Computed values

[r²SCAN0] rhombohedral lithium hexafluorotantalate in R-3, rhombohedral: computed least direct gap = 10.05 eV, density = 4.69 g/cm³, energy above competing phases = -76 meV/atom
[r²SCAN+U] orthorhombic cobalt orthoborate in Pnnm, orthorhombic: computed least direct gap = 3.32 eV